{"compound": "InGaSb2", "space_group": "P3m1", "system": "-1.5% uniaxial strain along [1-100]", "method": "PET-OMAD-S (machine-learned potential)", "energy relative to the unstrained structure [meV atom⁻¹]": 1.205, "uniaxial stress (tension positive) [GPa]": -0.823}
{"compound": "HfO6Si2", "space_group": "C222", "system": "+2% uniaxial strain along [010]", "method": "MACE-MPA-0+D3(BJ) (machine-learned potential)", "energy relative to the unstrained structure [meV atom⁻¹]": 1.482, "uniaxial stress (tension positive) [GPa]": 1.462}
{"compound": "As4GeSiSn", "space_group": "P2", "system": "-1.5% biaxial strain in the (001) plane, other dimensions held", "method": "SevenNet-l3i5+D3(BJ) (machine-learned potential)", "energy relative to the unstrained structure [meV atom⁻¹]": 4.029, "average in-plane stress (σxx + σyy)/2 (tensile > 0) [GPa]": -1.850}
{"compound": "Bi2Mg2Sr", "space_group": "P-3m1", "system": "+2.4% uniaxial strain along [11-20]", "method": "LAK", "energy relative to the unstrained structure [meV atom⁻¹]": 3.143, "uniaxial stress (tension positive) [GPa]": 1.285}
{"compound": "Cd2Mg5O7", "space_group": "I4/mmm", "system": "-1.5% biaxial strain in the (001) plane", "method": "PET-MAD-S 1.6 (machine-learned potential)", "energy relative to the unstrained structure [meV atom⁻¹]": 4.537, "average in-plane stress (σxx + σyy)/2 (tensile > 0) [GPa]": -4.782}
{"compound": "Au2P3", "space_group": "C2/m", "system": "+0.8% uniaxial strain along [010]", "method": "PET-MAD-S 1.6 (machine-learned potential)", "energy relative to the unstrained structure [meV atom⁻¹]": 0.420, "uniaxial stress (tension positive) [GPa]": 0.875}
{"compound": "Mg2STe", "space_group": "P3m1", "system": "+2% biaxial strain in the (11-20) plane", "method": "PBE+D3(BJ)", "energy relative to the unstrained structure [meV atom⁻¹]": 4.451, "average in-plane stress (σxx + σyy)/2 (tensile > 0) [GPa]": 1.361}
{"compound": "AlCdInO4", "space_group": "Imma", "system": "+4.5% biaxial strain in the (001) plane", "method": "MACE-MPA-0 (machine-learned potential)", "energy relative to the unstrained structure [meV atom⁻¹]": 20.67, "average in-plane stress (σxx + σyy)/2 (tensile > 0) [GPa]": 5.783}
{"compound": "ZrTi9Ge6", "space_group": "Amm2", "system": "+1.6% biaxial strain in the (010) plane, other dimensions held", "method": "PET-OMat-S (machine-learned potential)", "energy relative to the unstrained structure [meV atom⁻¹]": 6.931, "average in-plane stress (σxx + σyy)/2 (tensile > 0) [GPa]": 4.030}
{"compound": "C3GeSi4", "space_group": "P63mc", "system": "-1.5% uniaxial strain along [0001]", "method": "PET-OMat-S (machine-learned potential)", "energy relative to the unstrained structure [meV atom⁻¹]": 3.462, "uniaxial stress (tension positive) [GPa]": -5.918}
{"compound": "zinc blende cadmium telluride", "system": "+0.5% uniaxial strain along [111]", "method": "r2SCAN+SOC", "energy relative to the unstrained structure [meV atom⁻¹]": 0.144, "uniaxial stress (tension positive) [GPa]": 0.257}
{"compound": "Bi2TiFeO6", "space_group": "Amm2", "system": "-4.5% biaxial strain in the (001) plane", "method": "MACE-MPA-0 (machine-learned potential)", "energy relative to the unstrained structure [meV atom⁻¹]": 36.14, "average in-plane stress (σxx + σyy)/2 (tensile > 0) [GPa]": -8.087}